| formula | space group | system | method | remark | result |
|---|---|---|---|---|---|
| beta-Si3N4 | - | complex formed by a N vacancy defect and Ti at the Si position, on the N site with 3 Si neighbours at a mean 1.73 Å, net spin 0 μB at charge +3 and 1 μB at charge +2, in a metastable form at charge +2 | r2SCAN | it has rearranged away from the named sites; one charge is never the lowest (negative U); this method missed its lab check | trap level Et − Ev (3+/2+) 0.90 eV; trap depth Ec − Et (3+/2+) 4.09 eV |
| a single Pd adatom on Cu(100) | - | - | transition-state theory on r²SCAN+rVV10 | this method missed its lab check on barriers | jump rate per path along the easiest diffusion direction at 25 °C 0.89 s⁻¹; jump rate per path along the easiest diffusion direction at 100 °C 290 s⁻¹; jump rate per path along the easiest diffusion direction at 250 °C 220000 s⁻¹; jump rate per path along the easiest diffusion direction at 400 °C 8.6e+06 s⁻¹ |
| HfO2 | Pca21 | Al on Hf's site next to a vacancy of O, charge 0, spin 1/2, on the O site with 4 Hf at a mean 2.18 Å, about C1 symmetry, nucleus: Hf with 6 O at 2.03 to 2.25 Å, 3.42 Å from the atom with the most spin | PBEsol on HSE06 geometries | the electron may be partly the host's own | Voronoi atomic spin population ρ 0.143 electrons |
| *H2O2 → *OOH + *H on CO*-precovered Ir(111), 7.8 CO* nm⁻² | - | 1.03 nm² cell | RPBE//rev-vdW-DF2 | the layer rearranges into a higher form than its reference, and a lower one may exist; it binds differently on the clean surface | ΔΔE_TS (covered − clean, each vs. gas phase) 0.66 eV |
| reaction (EtCp)* → CH3CH2CCHCHCHCH* on Co/Si-terminated CoSi2(110) | - | - | harmonic transition-state theory on rev-vdW-DF2 | this method missed its lab check on barriers | decadic logarithm of the forward rate coefficient in s⁻¹ at 200 °C 4.5; decadic logarithm of the forward rate coefficient in s⁻¹ at 300 °C 5.8; decadic logarithm of the forward rate coefficient in s⁻¹ at 400 °C 6.8; log10 of the reverse rate constant in s⁻¹ at 300 °C 6.9 |
| bilayer of GaSe-type GaInS2 (S-In-Ga-S from the bottom) on ZrS2 sliding from AbC AccA to AbC BaaB stacking | - | sites lettered from the bottom, anions in capitals, strained to a common lattice | r²SCAN+rVV10 | not checked against measurements | interlayer binding energy (in AbC AccA stacking) 16.13 meV/Å²; ΔEs per unit cell, starting from AbC AccA stacking 19.69 meV per unit cell; sliding barrier per area out of AbC AccA stacking 1.667 meV/Å²; sliding barrier per unit cell out of AbC BaaB stacking 7.08 meV per unit cell |
| amorphous In-Ga oxide (In:Ga = 3:1) | - | O atom (of a hydroxyl; neighbours Ga at 1.97 Å (which has 5 O), In at 2.13 Å (4 O), In at 2.60 Å (6 O); H at 0.988 Å; 0.99 Å from the defect) at interstitial H (charge +1; as a hydroxyl; nearest metals Ga at 2.5 Å, In at 2.6 Å, In at 2.9 Å, In at 3.0 Å and In at 3.1 Å) | r²SCAN with a full core hole | such values missed their lab check; a learned potential made the glass | O K-edge XANES onset shift (same atom, with defect minus without) 2.22 eV; O K-edge NEXAFS centroid shift referenced to the same atom without the defect 0.95 eV |
| Ru(0001), with a quarter layer of O in hcp hollows (2×2) | - | band of the in-plane vibration of H bonded to three Ru (the higher in wavenumber of 2 such; one mode per cell) at the reacting site after the step RuCp2 → C10H9Ru* + H* (RuCp2 dissociates at a C-H bond of a ring), 1.0 nm² cell | PBEsol | not checked against measurements; the product may have lower forms | IR intensity per cell with the field normal to the surface 0.1 km/mol |